a C dangling bond (backed by three C, a C on a Si site of the top layer) with added Br near the interface of SiO2 on the polar faces of 4H-SiC (model 4) (4H-SiC(0001) Si-face/SiO₂, interface no. 1, 1.1 Å on the semiconductor side) was studied in DFT (r2SCAN) (remark: one site in one model; shallow levels aren't counted; a lower structure may be missing; its depth differs with its charge), where its most stable charge state from the VBM to the CBM of 4H-SiC equals 0.00 e.